Computed values

Ta2PtSe2 [I4/mmm, No. 139] / r²SCAN+rVV10 / calculated density: 12.64 g/cm^3 / ΔE vs. competing phases: 291 meV per atom / cohesive energy Ec: 6.20 eV/atom / Fermi-level density of states: 0.66 per eV per atom